First-principles data

Task: estimate the r²SCAN result for C on Si's site next to Sn on Si's site in alpha-quartz SiO2 [P3221] (charge 0).
Answer: Q_Si (Bader, single atom at r = 4.6 Å from the defect centre) 3.22 e

Q: What does r²SCAN on r²SCAN+rVV10 geometries give for a surface Si atom (bonded to 3 Si, and to Cl of the adsorbate; 0.5 Å below the adsorbate-free surface's top heavy atom) beside intact adsorbed SiMe3Cl on clean Si(100)-p(2×2) surface with asymmetric dimers (coverage 0.85 per nm²) (remark: at best metastable, as a reacted form is lower)?
A: The atoms-in-molecules (AIM) charge on Si in the ground state is -0.06 e and the q_Bader(Si) with the core hole (hole charge included) is -0.80 e.